According to r2SCAN, ordered CdTe0.5Se0.5 in Cm has a shortest distance from Cd to its first shell of neighbours of 2.662 Å and a longest distance from Cd to its first shell of neighbours of 2.832 Å.
At the PBEsol level, La2CdSnO6 in P2_1/c shows a shortest distance from Cd to its first shell of neighbours of 2.185 Å and a longest distance from Cd to its first shell of neighbours of 2.396 Å.
At the PBEsol level, thortveitite-type cadmium pyroarsenate in C2/m shows a shortest distance from Cd to its first shell of neighbours of 2.235 Å and a longest distance from Cd to its first shell of neighbours of 2.344 Å.
According to r2SCAN, CdMnSe2 in Pm has a shortest distance from Cd to its first shell of neighbours of 2.639 Å and a longest distance from Cd to its first shell of neighbours of 2.659 Å.
According to LDA, Cd6S3Se2Te in Cm has a shortest distance from Cd to its first shell of neighbours of 2.489 Å and a longest distance from Cd to its first shell of neighbours of 2.752 Å.
At the PBEsol level, H2CdGeO4 in Pm (+0.5% biaxial strain in the (001) plane) (remark: doubtful) shows a shortest distance from Cd to its first shell of neighbours of 2.213 Å.
At the PBEsol level, Ni4Cd3Ge3 in P2/m shows a shortest distance from Cd to its first shell of neighbours of 2.573 Å and a longest distance from Cd to its first shell of neighbours of 3.121 Å.
At the PBEsol level, CdMnSSe in Cm shows a shortest distance from Cd to its first shell of neighbours of 2.519 Å and a longest distance from Cd to its first shell of neighbours of 2.636 Å.
According to PBEsol, Cd3Hg3SeTe5 in Cm has a shortest distance from Cd to its first shell of neighbours of 2.790 Å and a longest distance from Cd to its first shell of neighbours of 2.825 Å.
According to PBEsol, ordered CdS0.5Se0.5 in Pm has a shortest distance from Cd to its first shell of neighbours of 2.521 Å and a longest distance from Cd to its first shell of neighbours of 2.642 Å.
At the PBE level, ordered Cd0.5Zn0.5O in Cm shows a shortest distance from Cd to its first shell of neighbours of 2.173 Å and a longest distance from Cd to its first shell of neighbours of 2.261 Å.
At the r2SCAN level, MgCdZn2Si2O8 in C2 shows a shortest distance from Cd to its first shell of neighbours of 2.136 Å and a longest distance from Cd to its first shell of neighbours of 2.151 Å.
According to PBEsol, Cd2Sn2S3Se in Cm has a shortest distance from Cd to its first shell of neighbours of 2.619 Å and a longest distance from Cd to its first shell of neighbours of 2.838 Å.